| Formula | Symmetry | System | Method | Remark | Result |
|---|---|---|---|---|---|
| alpha-Ga2O3 | R-3c | Se on O's site | HSE | an unsure finite-size correction; the host's gap may be too narrow | transition level above valence band (+6/+5) 0.99 eV; transition level below conduction band (+6/+5) 3.65 eV |
| alpha-quartz GeO2 | P3121 | vacancy of Ge, net spin 0 μB at charge 0 and 1 μB at charge -1, in a metastable form at charge 0 | r²SCAN | it has rearranged away from the named sites; one charge is never the lowest (negative U); this method missed its lab check | transition level above valence band (0/-1) 2.57 eV; transition level below conduction band (0/-1) 1.65 eV |
| CuAu-I ordered In0.5Ga0.5As | P-4m2 | substitutional Rh impurity at the Ga site, net spin 1 μB at charge +1 and 2 μB at charge 0 | r²SCAN | the spin is unsure; this method missed its lab check | transition level above valence band (+1/0) 0.20 eV; transition level below conduction band (+1/0) 0.10 eV |
| cubic Y2O3 | Ia-3 | Ge on Y's site next to Si on Y's site, in its lowest form at each charge | HSE | its two charges lie on unlike sites or axes; not checked against measurements | transition level above valence band (+2/0) 3.35 eV; pressure coefficient of the transition level's height above the valence band (+2/0) 45 meV/GPa; pressure coefficient of the transition level's depth below the conduction band (+2/0) -16 meV/GPa |
| α-arsenic(III) selenide | - | substitutional Cr impurity at the As site, on the 4e site with 3 Se neighbours at a mean 2.42 Å | HSE | less sure for a partly filled d or f shell; this method missed its lab check | transition level above valence band (0/-1) 1.25 eV; transition level below conduction band (0/-1) 0.78 eV |
| ordered Hf0.5Zr0.5O2 | P-1 | substitutional Se impurity at the O site, an ordered alloy, on the 2i site with 1 Hf + 2 Zr + 1 O neighbours at a mean 2.20 Å | r²SCAN with HSE06 band edges | the host's gap may be too narrow | transition level above valence band (+2/0) 2.23 eV; transition level below conduction band (+2/0) 3.15 eV |
| magnesium monoxide | - | substitutional Li impurity at the Mg site adjacent to a substitutional Sc impurity at the Mg site, in its lowest form at each charge | DD-r²SCAN | not checked against measurements | transition level above valence band (+1/0) 1.03 eV; pressure coefficient of the transition level's height above the valence band (+1/0) -12 meV/GPa; pressure coefficient of the transition level's depth below the conduction band (+1/0) 77 meV/GPa |
| monoclinic zirconium oxide | P2_1/c | substitutional Pd impurity at the Zr site, net spin 0 μB at charge -2 and 1 μB at charge -3 | DD-r²SCAN | - | transition level above valence band (-2/-3) 4.48 eV; transition level below conduction band (-2/-3) 1.53 eV |
| zinc monoxide | - | substitutional N impurity at the O site adjacent to a H interstitial defect, net spin 1 μB at charge +3 and 0 μB at charge +2 | HISS | one charge is never the lowest (negative U); the pair isn't bound at some charges; this method missed its lab check | transition level above valence band (+3/+2) 0.73 eV; transition level below conduction band (+3/+2) 2.73 eV |
| YAl3N4 | Cm | substitutional Pb impurity at the Al site, an ordered alloy, on the 2a site with 4 N neighbours at a mean 1.96 Å | DD-RSH-CAM | spin-orbit coupling matters here, and is left out; a charge may not be stable; this method missed its lab check | transition level above valence band (-2/-3) 4.10 eV; transition level below conduction band (-2/-3) 0.16 eV |
| α-aluminium oxide | R-3c | substitutional Ca impurity at the Al site adjacent to a substitutional Zn impurity at the Al site, in its lowest form at each charge | DD-r²SCAN | not checked against measurements | transition level above valence band (0/-1) 2.20 eV; pressure coefficient of the transition level's height above the valence band (0/-1) -5 meV/GPa; pressure coefficient of the transition level's depth below the conduction band (0/-1) 55 meV/GPa |
| zinc blende Si0.5Ge0.5 | - | Ge monovacancy adjacent to an O interstitial defect, an ordered alloy, net spin 1 μB at charge -1 and 0 μB at charge -2 | r²SCAN | the same atoms are lower as another defect; this method missed its lab check | transition level above valence band (-1/-2) 0.65 eV; transition level below conduction band (-1/-2) 0.12 eV |
| zinc blende boron nitride | - | Mn interstitial defect | r²SCAN with HSE06 band edges | a lower state may be missing; less sure for a partly filled d or f shell; a charge may not be stable; the host's gap may be too narrow | transition level above valence band (+1/0) 4.87 eV; transition level below conduction band (+1/0) 0.92 eV; transition level above valence band (0/-1) 5.11 eV; transition level below conduction band (0/-1) 0.68 eV |
| 4H-carborundum | - | substitutional O impurity at the C site adjacent to a substitutional Sc impurity at the Si site, on the hexagonal site of C and the quasi-cubic site of Si, net spin 1 μB at charge 0 and 0 μB at charge -1 | HISS | this method missed its lab check | transition level above valence band (0/-1) 2.97 eV; transition level below conduction band (0/-1) 0.71 eV |
| carbon | Fd-3m | Li at a substitutional site, net spin 3 μB at charge 0 and 2 μB at charge -1 | r²SCAN | the spin is unsure; this method missed its lab check | transition level above valence band (0/-1) 1.88 eV; transition level below conduction band (0/-1) 2.48 eV |
| hexagonal lanthanum(III) oxide | - | substitutional Sn impurity at the La site, net spin 0 μB at charge +1 and 1 μB at charge 0, in a metastable form at charge 0 | HISS | one charge is never the lowest (negative U); this method missed its lab check | transition level above valence band (+1/0) 4.12 eV; transition level below conduction band (+1/0) 1.78 eV |
| ordered Mg0.25Zn0.75Se | P-43m | substitutional Bi impurity at the Zn site, an ordered alloy | HSE | spin-orbit coupling matters here, and is left out; a lower state may be missing; a charge may not be stable; the host's gap may be too narrow | transition level above valence band (0/-1) 2.60 eV; transition level below conduction band (0/-1) 0.04 eV |
| MgZn7Se8 | F-43m | C on Mg's site, an ordered alloy | G₀W₀@r²SCAN + r²SCAN relaxation energies | the host's gap may be too narrow; not converged with the cell's size; not checked against measurements | transition level above valence band (+2/+1) 1.23 eV; transition level above valence band (+1/0) 1.60 eV |
| CuAu-ordered Ga0.5Al0.5As | P-4m2 | substitutional Nb impurity at the Al site, an ordered alloy | DD-RSH-CAM | less sure for a partly filled d or f shell | transition level above valence band (+1/0) 0.51 eV; transition level below conduction band (+1/0) 1.50 eV |
| gallium monoarsenide | - | substitutional Ir impurity at the Ga site, in its lowest form at each charge | HSE | the spin is unsure | transition level above valence band (0/-1) 0.83 eV; pressure coefficient of the transition level's height above the valence band (0/-1) 9 meV/GPa; pressure coefficient of the transition level's depth below the conduction band (0/-1) 108 meV/GPa |
| gallium mononitride | - | substitutional In impurity at the Ga site adjacent to a N self-interstitial, net spin 2 μB at charge +1 and 1 μB at charge 0, in a metastable form at charge 0 | HSE | the pair isn't bound at some charges | transition level above valence band (+1/0) 2.02 eV; transition level below conduction band (+1/0) 1.19 eV |
| monoclinic hafnium dioxide | - | substitutional Ti impurity at the Hf site adjacent to a Li interstitial defect, net spin 1 μB at charge +2 and 0 μB at charge +1 | HSE | the same atoms are lower as another defect; the host itself traps this carrier about as well | transition level above valence band (+2/+1) 0.27 eV; transition level below conduction band (+2/+1) 5.45 eV |
| elemental silicon | - | Ga at a substitutional site adjacent to Te at a substitutional site, net spin 0 μB at charge +1 and 1 μB at charge 0 | HSE | depends on the cell's size | transition level above valence band (+1/0) 1.08 eV; transition level below conduction band (+1/0) 0.06 eV |
| orthorhombic Sb2Se3 | Pnma | interstitial Ag | r²SCAN+rVV10 with HSE06 band edges | a lower state may be missing; less sure for a partly filled d or f shell | transition level above valence band (+1/-1) 1.08 eV; transition level below conduction band (+1/-1) 0.33 eV |